Formula; Space group; Functional; Volume [Å³ per atom]
orthorhombic Sn2NiMn3O8; Imma, No. 74; PBE+U; 13